DFT results

* the gas-phase dissociative electron attachment e⁻ + ZnMe(OiPr) → Zn(OiPr)⁻ + CH3: r²SCAN-D4//ωB97X-D3(BJ) (remark: not checked against measurements) thermodynamic threshold energy at 0 K 1.37 eV